Simulation summary

Task: estimate the PBE+U result for olivine MnLiAsO<sub>4</sub>.
Answer: energy of formation -2.1 eV per atom

Q: What does r²SCAN give for AlTa<sub>2</sub>Ge in Immm?
A: The energy of formation is -0.2 eV per atom.

Q: What does SCAN give for HfRu<sub>2</sub>CaO<sub>6</sub> in R32 (remark: doubtful: it includes the strain energy of another functional's geometry)?
A: The energy of formation is -2.1 eV per atom.

Q: What does MACE-MPA-0 (machine-learned potential) give for Ge<sub>3</sub>Sn in P-4m2?
A: The energy of formation is 0.0 eV per atom.

Q: What does LDA give for MoTiN<sub>2</sub> in Pmm2?
A: The energy of formation is -1.5 eV per atom.

Task: estimate the r²SCAN+rVV10 result for Mo<sub>3</sub>WTe<sub>8</sub> in Pm (remark: doubtful: it includes the strain energy of another functional's geometry).
Answer: energy of formation -0.2 eV per atom

Q: What does PBEsol give for Ta<sub>2</sub>ZrHfSi<sub>4</sub> in Pm?
A: The energy of formation is -0.7 eV per atom.

Task: estimate the LDA result for TiZrPb<sub>2</sub>O<sub>6</sub> in P4/mmm (relaxed from P4/mmm) (remark: doubtful: it includes the strain energy of another functional's geometry).
Answer: energy of formation -2.7 eV per atom

Task: estimate the PBE+U result for Bi<sub>4</sub>Pd<sub>3</sub>Eu<sub>3</sub> in I-43d.
Answer: energy of formation -0.6 eV per atom

Q: What does PET-OMAD-S (machine-learned potential) give for Ag<sub>2</sub>IBr in Imm2?
A: The energy of formation is -0.3 eV per atom.

Task: estimate the PBE result for SnFeNa in P6<sub>3</sub>/mmc (remark: not the ground state).
Answer: energy of formation 0.3 eV per atom

Task: estimate the LDA result for MoZrN<sub>2</sub> in P-3m1 (remark: doubtful: it includes the strain energy of another functional's geometry).
Answer: energy of formation -1.3 eV per atom

Task: estimate the PBEsol result for CrSb2 in Pnnm (remark: not the ground state).
Answer: energy of formation 0.1 eV per atom

Q: What does PBE give for Ti<sub>2</sub>Ni<sub>2</sub>CoAs<sub>4</sub> in Cmce?
A: The energy of formation is -0.4 eV per atom.

Q: What does rev-vdW-DF2 give for Mo4S6SeTe in P3m1 (remark: doubtful: it includes the strain energy of another functional's geometry)?
A: The energy of formation is -0.8 eV per atom.

Task: estimate the LDA result for PtSSe in P-3m1 (P-3m1 atomic arrangement with 12% mixed pairs) (remark: doubtful: it includes the strain energy of another functional's geometry).
Answer: energy of formation -0.5 eV per atom

Task: estimate the PBE result for VTi in Pmmn (remark: doubtful: it includes the strain energy of another functional's geometry).
Answer: energy of formation 0.2 eV per atom

Q: What does r²SCAN give for V4FeS8 in F-43m (remark: doubtful: it includes the strain energy of another functional's geometry)?
A: The energy of formation is -1.0 eV per atom.

Task: estimate the PBEsol result for NaTaS3 in R3c.
Answer: energy of formation -1.0 eV per atom

Q: What does PBE give for YAuO<sub>2</sub> in P3m1?
A: The energy of formation is -1.6 eV per atom.

Task: estimate the revPBE result for Zn<sub>3</sub>Hg<sub>3</sub>STe<sub>5</sub> in P3m1.
Answer: energy of formation -0.3 eV per atom

Task: estimate the PBE result for Co<sub>3</sub>Cr in R-3m.
Answer: energy of formation 0.1 eV per atom

Q: What does PBEsol+D3 give for BiSbTe3 in R3m?
A: The energy of formation is -0.2 eV per atom.

Experiment gives CrMgO4 (phase not stated) a formation enthalpy of -318.3 kcal/mol.
Task: estimate the PBEsol result for CrMgO<sub>4</sub> in Cmcm.
Answer: energy of formation -2.2 eV per atom

Task: estimate the PBEsol result for CrW<sub>2</sub>Ta<sub>2</sub>Ti in C2/m.
Answer: energy of formation -0.1 eV per atom

Task: estimate the PBE+U result for FeNa<sub>2</sub>RbO<sub>3</sub> in Pnma.
Answer: energy of formation -1.7 eV per atom

Q: What does PBE give for GaInSbAs<sub>3</sub> in P3m1?
A: The energy of formation is 0.0 eV per atom.

Q: What does r²SCAN give for Ga<sub>2</sub>ThC in R-3m?
A: The energy of formation is 0.0 eV per atom.

Q: What does PET-OMat-S (machine-learned potential) give for NbZrHfSe<sub>6</sub> in P3m1 (remark: doubtful: it includes the strain energy of another functional's geometry)?
A: The energy of formation is -1.1 eV per atom.

Q: What does PBEsol give for SnZn<sub>3</sub>MgO<sub>6</sub> in R3m (remark: doubtful: it includes the strain energy of another functional's geometry)?
A: The energy of formation is -1.7 eV per atom.

Q: What does PBE+SOC give for Pb2CGe in R3m (remark: doubtful: it includes the strain energy of another functional's geometry)?
A: The energy of formation is 1.0 eV per atom.

Q: What does PBE+D3(BJ) give for CrMoSe<sub>6</sub> in Pm?
A: The energy of formation is 0.0 eV per atom.